Simulation summary

## W(110)/a-SiO2/W(110) MIM structure with 1.8 added oxygen atoms per nm², model's only Si atom bonded to three O and one Si in the amorphous SiO2 in a stack
PBEsol on r2SCAN geometries results
remark: atoms' shifts narrowly missed their lab check; one small model of the interface; the stack has a lower, rebuilt form; the shift's zero is unsure by a few tenths of an eV; the frozen core made Si's shifts 12% too large in test molecules
initial-state Si 2p binding-energy shift (relative to the mean line 3 to 5.5 Å from the metal in the amorphous SiO2): -0.19 eV

## gaseous B(allyl)Me2, name: (allyl)dimethylborane
B2GP-PLYP-D3(BJ)//ωB97X-D3(BJ) results
remark: not checked against measurements; the ion is at best metastable
adiabatic electron affinity: -0.76 eV
anion vertical detachment energy: 1.29 eV

## reaction Ti(N(CH3)2)4(g) + Al(CH3)3(g) + 7/2 H2(g) → TiAl(s) + 4 HN(CH3)2(g) + 3 CH4(g)
r2SCAN+rVV10//rev-vdW-DF2 results
remark: this method missed its lab check, putting depositions too far uphill
electronic reaction energy: -1.32 eV
reaction free energy with each gas at 1 bar (200 °C): -1.55 eV
reaction free energy with each gas at 1 bar (300 °C): -1.73 eV
reaction free energy with each gas at 1 bar (400 °C): -1.88 eV

## clean Si0.5Ge0.5(001)-2×1, gain peak (mostly the Si-H stretch of SiH bonded to two Ge and Si) in the infrared difference spectrum (after less before, reacting groups only, field normal to the surface, 20 cm-1 line width) of the step SiH4(g) → SiH3* + H* (at the two atoms of one dimer (bare Si and bare Si)), cell area 2.5 nm²
r2SCAN+rVV10 results
remark: not checked against measurements; this method's intensities are noisy on Si and Ge, and weak ones by twofold or more; the product may have lower forms
infrared intensity gained (per cell, as that of one line of the same height): 13 km/mol